Q: What does rVV10 give for neutral antisite lead on the mercury sublattice in HgPb2S2I2 in C2/m, monoclinic (35-atom host supercell, chemical potentials taken from the elemental phases)?
A: The formation enthalpy is -0.18 eV.